DFT results

crystal & symmetry & theory & result \\
\hline
LuV$_{2}$O$_{6}$ & C2/m, #12 & DFT-HSE06 & largest atomic moment 0.72 μB; magnetisation 0.00 T \\
Pd$_{2}$Cu & P-3m1, #164 & DFT-r2SCAN & magnetic moment 0.00 μB per atom \\
RhTaO4 & P2 & DFT-r2SCAN & density 8.73 g/cm³; energy above competing phases 37 meV/atom; cohesive energy 6.26 eV/atom \\
(COS)(CO$_{2}$)$_{7}$ & P1, #1 & DFT-HSE06 & computed band gap 6.65 eV \\